First-principles data

- Mg2AuGa in Fm-3m: r2SCAN K0 72 GPa
- Zn16Se15Br in Cm: PBEsol K0 58 GPa
- Cs3InAs2 in Ibam: r²SCAN+rVV10 K0 17 GPa
- Zr6CN2 in P42/mnm: r2SCAN K0 177 GPa
- LaNdTe3 in Pnma: r²SCAN+rVV10 K0 53 GPa
- LiAgSiF6 in P-31c: r²SCAN+rVV10 K0 54 GPa
- Hf9Mo4S in P6_3/mmc: r2SCAN K0 140 GPa
- SrTcO3 in Pnma: r2SCAN K0 187 GPa
- Ti3SnC in Cmcm: r2SCAN K0 140 GPa
- MgHgCd2Te4 in I-4: r²SCAN+rVV10 K0 42 GPa
- Nd3Cu4Ge4 in Immm: r2SCAN K0 98 GPa
- NiPtSi2 in Pmc21: r2SCAN K0 187 GPa